Calculated properties

compound & case & method & remark & energy of a hydroxyl with two nearby trapped electrons relative to the hydride in charge state -1 [eV] \\
\hline
interstitial hydrogen in amorphous InGaZnO4 & averaged across sites & HSE06 (relaxed in HSE06) & a learned potential made the glass; not checked against measurements; some of its traps are shallow in r2SCAN, and may ionise in a larger cell & -0.35 \\